Simulation summary

[r2SCAN+SOC] Ag2Au5 in C2/c, (001) surface, 3.7 Å slab: work function φ = 4.7 eV
[DFT (PBEsol)] Sc2AlSi2 in P4/mbm, neutral Si-on-Sc antisite, 30-atom cell: density of states within about 0.4 eV of the Fermi energy = 0.401 states/eV per atom
[DFT (PBEsol)] AsBaCdF in P4/nmm, (100) surface, 8.8 Å slab: mean nearest-neighbor separation = 2.602 Å, height difference between the highest and lowest nuclei in the film = 6.749 Å, shortest interatomic distance = 2.518 Å
[DFT (r2SCAN)] Rb2GeClBr3 in Immm, (100) surface, 12.9 Å film: calculated E_g^dir = 1.715 eV